Computed values

Calculations on Cu1 Pt7 (Fm-3m, #225) (+1% axial strain in the [111] direction) with DFT-HSE06 yield a computed band gap of 0.00 eV.
With DFT (LDA), we obtain for Mg3Y3PtCuAl (P-6) (remark: doubtful) a DOS within ~0.2 eV of EF of 0.830 states/eV per atom.